compound & symmetry & system & functional & remark & result \\
\hline
amorphous HfO2 with 6.7 OH per nm² & - & C atom (bonded to H, O and C, and to O of the surface) of intact adsorbed MeCHO, coverage 0.84 per nm² & HSE06 ΔSCF on r2SCAN+rVV10 geometries & its lab check passed, but had no case like this; one small patch, and a learned potential made the glass; a bond of the surface opens & C 1s core ionization energy (relative to the vacuum level of the surface with no adsorbate, calibrated using one experimental peak) 292.50 eV \\
gas-phase reaction Ru(C6H6)(chd) → Ru(chd) + C6H6 & - & chd: 1,3-cyclohexadiene & rev-vdW-DF2//PBE0-D3(BJ) & not checked against measurements & molar enthalpy of reaction at 298 K 303.4 kJ mol⁻¹ \\
aqueous conversion of [Cu(C3H2O4)2(H2O)]³⁻ (T-shaped, singlet, ligand bound by 2 carboxyl O) to [Cu(C3H2O4)2(H2O)2]³⁻ (tetrahedral, singlet, ligand bound by 2 carboxyl O) & - & balanced by liquid water; ligand, in any protonation state: malonate & ωB97M-V/SMD//B3LYP-D4 with 12 explicit outer waters and a learned potential's vibrations & not checked against measurements; unsure by about 10 kJ/mol & standard free energy change ΔG° at 25 °C 30.0 kJ mol⁻¹ \\
tin atom replacing hafnium in a free-standing 1T-HfS$_2$ monolayer & - & - & DFT-HSE06 & the defect holds the carrier little better than the perfect sheet does; such values missed their lab check & (0/2+) level relative to the valence band maximum -0.29 eV; (0/2+) level's depth below the conduction band minimum 2.47 eV; position of the +2/0 defect transition level relative to E$_{vac}$ -7.35 eV \\
reaction RuO(EtCp)* → RuO* + (EtCp)* on Ru(0001) & - & - & harmonic transition-state theory on RPBE//rev-vdW-DF2 & DFT didn't follow the whole path & log10 of the forward rate constant in s⁻¹ at 200 °C -5.7; log10 of the forward rate constant in s⁻¹ at 300 °C -2.6; log10 of the forward rate constant in s⁻¹ at 400 °C -0.4; log10 of the reverse rate constant in s⁻¹ at 300 °C, per site at unit coverages -1.1 \\
Sn-substituted rutile TiO$_2$ (1 Sn_Ti per 8-f.u. cell) & - & film orientation: (001), biaxial strain: 0%, SG: C2/m & DFT-PBEsol & not checked against measurements & calculated E$_g$ 1.92 eV \\
α-cristobalite SiO2(101) with 4.9 single silanols per nm² & - & reaction O-GaMe2* + H → O-GaMe(CH2)* + H2 (hydrogen abstraction by a radical; following O-H* + GaMe3 → O-GaMe2* + CH4; the grafted Ga is bonded to one O and one OH of the surface), 1.63 nm² cell & r2SCAN+rVV10 & not checked against measurements; no other adsorption site was searched & reactant adsorption energy (negative if bound) -0.02 eV \\
CHC(O)O/Cu(111) & - & - & optB88-vdW//rev-vdW-DF2 & the same calculation in rev-vdW-DF2 missed its lab check & reaction energy to form it from the gases CH$_4$, H$_2$O and H$_2$ 4.13 eV \\
c-In$_2$O$_3$ & - & P on the In site ($\mathrm{P_{In}}$), Wyckoff position 24d, coordinated by 6 O at an average distance of 2.19 Å & DD-RSH-CAM + a hydrogenic model with r2SCAN's band mass & the host's gap may be too wide & (+/2+) level relative to the valence band maximum 3.58 eV; (+/2+) level's depth below the conduction band minimum 0.10 eV; (0/+) level relative to the valence band maximum 3.65 eV; (0/+) level's depth below the conduction band minimum 0.03 eV \\
gas-phase dissociative ionization e⁻ + CrO2Me2 → Cr(O)Me2⁺ + O + 2 e⁻ & - & - & ωB97M-V//ωB97X-D3(BJ) & not checked against measurements; unsure, as CCSD(T) disagrees; the double hybrid and the other functionals disagree & E$_{th}$ (thermochemical, 0 K) 13.25 eV \\
NaCl-type AlN with B substituting 6.25% of the cations & - & relaxed lattice parameters and positions (zero stress), one Al$_{45}$B$_3$N$_{48}$ SQS, no configurational averaging & HSE06 on r2SCAN+rVV10 geometries & not checked against measurements & valence band top measured from that of the wurtzite phase, using anion alignment 0.84 eV; LUMO level relative to the wurtzite phase's LUMO, aligned at the anions -0.10 eV \\
YRh2 & Fd-3m & r2SCAN structure & LAK & - & G/A (ballistic) across (001) 0.468 ×10¹⁵ S/m²; G/A (ballistic) across (110) 0.465 ×10¹⁵ S/m²; G/A (ballistic) across (111) 0.455 ×10¹⁵ S/m² \\
gaseous SiBr(OMe) & - & name: bromo(methoxo)silicon & binary-encounter-Bethe (BEB) theory on Hartree-Fock orbitals with an ωB97M-V threshold & not checked against measurements & total ionization cross section at an incident electron energy of 70 eV 11.2 Å²; total ionization cross section at an incident electron energy of 100 eV 10.7 Å²; total ionization cross section at an incident electron energy of 200 eV 8.28 Å²; total ionization cross section at an incident electron energy of 500 eV 4.78 Å²; total ionization cross section at an incident electron energy of 1000 eV 2.88 Å² \\
Ta(N(CH3)2)4N adsorbed on N-terminated ε-TaN(10-11) & - & - & RPBE//rev-vdW-DF2 & the same calculation in rev-vdW-DF2 missed its lab check; some starts fell apart, so it may be short-lived & formation energy ΔE$_f$ with respect to solid tantalum and gaseous CH$_4$, NH$_3$ and H$_2$ 7.43 eV \\
interstitial O in a TaN(001)/a-HfO$_2$/TaN(001) stack & - & in the electrode, 3.3 Å from interface 1, 8.0×10¹³ cm⁻² & DFT-PBEsol & one site in one model; includes a wider rearrangement of the stack; only its sign was checked against measurements & ΔSBH for electrons (positive = increase in effective work function) 0.04 eV \\
SiO on Si-terminated MnP-type RhSi(011), axes b < a < c & - & - & rev-vdW-DF2 & - & shortest O-Si distance (adsorbate O, surface Si) 1.72 angstrom; shortest Si-Rh distance (adsorbate Si, surface Rh) 2.38 angstrom; shortest Si(adsorbate)–Si(surface) bond length 2.63 angstrom; O–Si bond distance in the adsorbate 1.68 angstrom \\